Computed values

transition-state theory on r2SCAN+rVV10 run on otherwise H-covered Si(001)-2×1, reaction SiH4(g) → SiH3* + H* (dissociative adsorption) at neighbouring atoms of two dimers in one row (bare Si and bare Si), 2.36 nm² cell (remark: this method missed its lab check on barriers; the saddle may be that of another motion) finished: log10 of the rate of crossing the barrier in s⁻¹ (from the gas at 1 Torr, per free site, 400 °C) = 3.5, log10 of the rate of crossing the barrier in s⁻¹ (from the gas at 1 Torr, per free site, 600 °C) = 3.6, log10 of the rate of crossing the barrier in s⁻¹ (from the gas at 1 Torr, per free site, 800 °C) = 3.6, log10 of the rate of crossing the barrier in s⁻¹ (from the gas at 1 Torr, per free site, 1000 °C) = 3.7, log10 of the rate constant of crossing the barrier in s⁻¹ (from the adsorbed state, 400 °C) = 10.5